Simulation summary

Crystal  Space group  Functional  Atomic volume [Å^3/atom]
tetragonal intermetallic WFeIr2  I4/mmm  DFT-r2SCAN  14
orthorhombic intermetallic Ca2Au3Sn5  Cmc2_1  DFT-r2SCAN  24
Rb3Np2PuSe6  C2/m  r2SCAN+rVV10  32
Ra2YbNbO6  Fm-3m  DFT-r2SCAN  15
tetragonal francium indium hydride (FrInH4)  I4_1/amd  DFT-r2SCAN  22
orthorhombic intermetallic LaCu2Ga5  Immm  DFT-r2SCAN  17
monoclinic Ba6Pt2AsI3  C2/m  r2SCAN+rVV10  39
triclinic lanthanum bismuth nitride (La3BiN)  P-1  r2SCAN+rVV10  27
tetragonal intermetallic LaRuGa6  P4/mmm  DFT-r2SCAN  19
orthorhombic La2GaSbO7  Imma  DFT-r2SCAN  13
orthorhombic intermetallic LaRhPd  Imma  DFT-r2SCAN  19
hexagonal intermetallic YZrNi4Ga2  P-6m2  DFT-r2SCAN  15